At the GGA-PBEsol level, VCoGe (vanadium cobalt germanide) (No. 194) (under biaxial strain of -2.4% in the (0001) plane, other dimensions fixed) shows a lowest Γ-point phonon frequency excluding acoustic modes (imaginary reported as negative) of 68.69 1/cm.
According to rVV10, Ca2In2S5 (calcium indium sulfide) (No. 164) (-1.6% (0001) biaxial strain) has a lowest Γ-point phonon frequency excluding acoustic modes (imaginary reported as negative) of 27.91 1/cm.